[r2SCAN+rVV10] amorphous Si3N4 surface with 4.3 NH2 nm⁻² and 4.3 NH nm⁻², trimethoxy(propyl)silane adsorbed, 1.16 nm² supercell (remark: one patch of a glass that a learned potential made; the slab has a lower form): change in the cell's dipole moment on adsorption (positive if its positive end points outward) = 0.18 e Å, ZPE correction to the adsorption energy = 0.06 eV, adsorption entropy from harmonic vibrational frequencies at 250 °C and 1 bar = -221 J/(mol K)